- the reaction SiH2Cl2* → SiHCl2* + H* on Rh(111): harmonic transition-state theory on rev-vdW-DF2 (remark: this method missed its lab check on barriers; it probably has a faster way to split; no saddle was found on the path; a reactant or product has no intact minimum) log10 of the reverse rate coefficient in s⁻¹ per surface site at 300 °C, for unit coverages of the reacting species -3.3
- SiH3N(CH3)2(ads) → SiH2N(CH3)2(ads) + H(ads) on Si-terminated IrSi(011) (axes b < a < c): harmonic transition-state theory on RPBE//rev-vdW-DF2 (remark: it probably has a faster way to split; the saddle is mainly another motion than the bond's breaking) log10 of the reverse rate coefficient in s⁻¹ per surface site at 300 °C, for unit coverages of the reacting species -0.6, log10 of the reaction probability per incident gas molecule at 300 °C -4.6
- the reaction RuH2(PF3)3* → RuH2(PF3)2* + PF3* on Ru(0001): harmonic transition-state theory on r²SCAN+rVV10//rev-vdW-DF2 (remark: the same calculation in rev-vdW-DF2 missed its lab check on barriers; a ligand is bound by another atom than usual; an earlier saddle may be higher) log10 of the reverse rate coefficient in s⁻¹ per surface site at 300 °C, for unit coverages of the reacting species 7.3
- surface decomposition of CH3CHC* to CH2CHC* + H* on the Si termination of tetragonal-phase MoSi2(112): harmonic transition-state theory on optB88-vdW//rev-vdW-DF2 (remark: the same calculation in rev-vdW-DF2 missed its lab check on barriers) log10 of the reverse rate coefficient in s⁻¹ per surface site at 300 °C, for unit coverages of the reacting species 3.9
- the reaction SiH4* → SiH3* + H* on Si-terminated C54-TiSi2(111) precovered with 17.6 Ti per nm², 1.36 nm² cell: harmonic transition-state theory on RPBE//rev-vdW-DF2 (remark: the program warned about an electronic state; an adsorbed state may be short-lived; the saddle is mainly another motion than the bond's breaking) log10 of the reverse rate coefficient in s⁻¹ per surface site at 300 °C, for unit coverages of the reacting species -6.5
- H atom transfer from adsorbed CH2N to the Al-terminated Al3Ta(110) surface, leaving HCN*: harmonic transition-state theory on RPBE//rev-vdW-DF2 (remark: a lower minimum than the products' lies just after the saddle) log10 of the reverse rate coefficient in s⁻¹ per surface site at 300 °C, for unit coverages of the reacting species 8.0
- reaction IrCp(CO)2* + H* → Ir(CO)2* + CpH* on Ir(211): harmonic transition-state theory on RPBE//rev-vdW-DF2 (remark: the saddle is only one stage's, and another may be higher; DFT didn't follow the whole path) log10 of the reverse rate coefficient in s⁻¹ per surface site at 300 °C, for unit coverages of the reacting species -1.4
- adsorbed RuCl4 + adsorbed Al → adsorbed RuCl3 + adsorbed AlCl on Al-terminated RuAl(100): harmonic transition-state theory on RPBE//rev-vdW-DF2 (remark: a bond is so stretched that an adsorbate may be little more than its pieces; the saddle is only one stage's, and another may be higher; DFT didn't follow the whole path) log10 of the reverse rate coefficient in s⁻¹ per surface site at 300 °C, for unit coverages of the reacting species 3.8